DFT results

Compound & Symmetry & System & measured & Method & Remark & Formation energy E_f [eV] \\
\hline
Nb3TaN4 & P-6m2, no. 187 & neutral hydrogen interstitial, 24-atom cell, μi = μi(pure element) & - & PBEsol & - & 0.77 \\
Zn2SeTe & P-4m2, no. 115 & neutral missing selenium atom, 32-atom cell, μi = μi(pure element) & - & PBEsol+D3(BJ) & doubtful: it includes the strain energy of another functional's geometry & 3.76 \\
NiSi & Pmmn & neutral Si vacancy, 32-atom cell, Si-rich & - & PBEsol & - & 1.48 \\
hexagonal lanthanum oxide & P-3m1, no. 164 & neutral missing lanthanum atom, biaxially strained by +1% in the (0001) plane, supercell of 30 atoms, oxygen-rich & - & MACE-MPA-0 (machine-learned potential) & - & 1.82 \\
chalcopyrite cadmium germanium arsenide & - & neutral germanium-on-arsenic antisite defect, 32-atom cell, μi = μi(pure element) & - & r2SCAN & - & 1.18 \\
Al4InSb5 & Cm, no. 8 & neutral missing aluminum atom (site 3 of 4), 30-atom cell, μi = μi(pure element) & - & PBEsol & - & 2.41 \\
Ba2OI2 & Ibam, no. 72 & neutral missing oxygen atom, 30-atom cell, μi = μi(pure element) & - & LDA & - & 6.23 \\
HgCdMg2Te4 & Pm, no. 6 & neutral missing magnesium atom (site 1 of 2), 32-atom cell, μi = μi(pure element) & - & PET-OMat-S (machine-learned potential) & - & 3.22 \\
CaSr2O3 & P-3m1, no. 164 & neutral missing oxygen atom (next to 6 Sr), 24-atom supercell under -2.4% (0001) biaxial strain ({111} of the parent cubic lattice), pure-element chemical potentials & - & LDA & doubtful: it includes the strain energy of another functional's geometry & 7.07 \\
CV2 & P-3m1, no. 164 & neutral oxygen interstitial, 27-atom cell, V-rich growth conditions & - & r2SCAN & doubtful: it includes the strain energy of another functional's geometry & -2.84 \\
NaMgAs & P4/nmm & neutral Mg-on-Na antisite, under -2.4% of biaxial strain in the (001) plane, 24-atom cell, from the pure elements & - & PBE & - & 1.12 \\
AlSc2YN4 & P2/m, no. 10 & neutral yttrium-on-scandium antisite defect (site 1 of 2), 32-atom cell, μi = μi(pure element) & - & PBE & doubtful: it includes the strain energy of another functional's geometry & 1.60 \\
InGaAs2 & P1 & neutral As vacancy (site 3 of 6), 24-atom cell, from the pure elements & - & SCAN & doubtful: it includes the strain energy of another functional's geometry & 2.73 \\
Ag10SbPS8 & Cm, no. 8 & neutral missing silver atom (site 3 of 6), 40-atom cell, μi = μi(pure element) & - & PET-OMat-S (machine-learned potential) & - & 0.07 \\
Mo3WSSe7 & P3m1, no. 156 & neutral copper interstitial, 36-atom cell, μi = μi(pure element) & - & LDA & doubtful: it includes the strain energy of another functional's geometry & 1.28 \\
tetragonal zirconium oxysulfide & P4/nmm, no. 129 & neutral missing zirconium atom, 48-atom cell, μi = μi(pure element) & - & PBE & - & 9.73 \\
ZrHf & P-6m2, no. 187 & neutral missing hafnium atom, 36-atom cell, Hf-rich growth conditions & - & PBE & - & 2.20 \\
hexagonal close-packed aluminum & - & neutral aluminum vacancy, 48-atom cell, μi = μi(pure element) & Al (Fm-3m): vacancy formation energy 0.69 eV (quenching) & r2SCAN & doubtful: it includes the strain energy of another functional's geometry & 0.61 \\
GaInSe2 & P-6m2, no. 187 & neutral missing selenium atom (next to 3 In), 32-atom cell, μi = μi(pure element) & - & PBE+D3(BJ) & - & 2.00 \\
Sn3Zn2O8 & P6_3mc, no. 186 & neutral missing oxygen atom (next to 3 Sn), 26-atom cell, μi = μi(pure element) & - & RPBE & doubtful: it includes the strain energy of another functional's geometry & 3.15 \\
skutterudite iridium triantimonide & - & neutral missing antimony atom, 32-atom cell, Sb-rich growth conditions & - & r2SCAN & - & 3.87 \\
TiNbSi4 & Amm2 & neutral Si vacancy (site 3 of 4), 30-atom cell, from the pure elements & - & PET-OMat-S (machine-learned potential) & - & 0.96 \\
rhombohedral lithium niobate & R3c, no. 161 & neutral missing lithium atom, 40-atom cell, μi = μi(pure element) & - & PBEsol & - & 5.20 \\
Al12MoNb2Ta & Pmmm, no. 47 & neutral missing aluminum atom (site 3 of 6), 32-atom cell, μi = μi(pure element) & - & PET-OMat-S (machine-learned potential) & - & 1.64 \\
GaIn7Al4N12 & P3m1, no. 156 & neutral missing aluminum atom (site 1 of 2), 24-atom cell, μi = μi(pure element) & - & PBEsol & - & 8.22 \\
GaIn2Sb3 & P3m1, no. 156 & neutral missing antimony atom (next to 4 In), 24-atom cell, μi = μi(pure element) & - & PBE & - & 1.98 \\
SnSi3 & R3 & neutral Sn vacancy (site 3 of 3), 24-atom cell, Si-rich & - & LDA & - & 3.08 \\
AlGaSr & P-6m2, no. 187 & neutral missing strontium atom, 24-atom cell, μi = μi(pure element) & - & SevenNet-0 (machine-learned potential) & - & 2.33 \\
diaboleite (H4Pb2CuO4Cl2) & - & neutral missing oxygen atom, 26-atom cell, μi = μi(pure element) & - & SevenNet-0 (machine-learned potential) & - & 3.34 \\
tantalum pentoxide & Cmmm, no. 65 & neutral missing tantalum atom, 28-atom cell, Ta-rich growth conditions & - & PBEsol & - & 13.55 \\
Zn3MgO4 & P3m1, no. 156 & neutral missing zinc atom (site 4 of 6), 48-atom cell, μi = μi(pure element) & - & r2SCAN & doubtful: it includes the strain energy of another functional's geometry & 6.06 \\
SnMg3 & Pm-3m, no. 221 & neutral tin-on-magnesium antisite defect, 32-atom cell, Sn-rich growth conditions & - & LDA & doubtful & -0.27 \\